1. a C dangling bond (backed by three C, a C on a Si site of the top layer) near the interface of SiO2 on the polar faces of 4H-SiC (model 4), 1.1 Å into the 4H-SiC from interface 1, the Si face, (0001), of 4H-SiC against SiO2: TASK (remark: one site in one model; shallow levels aren't counted) equilibrium charge state for EF = E_VBM of 4H-SiC 1 e, defect charge state with the Fermi level at the conduction band edge of 4H-SiC 0.00 e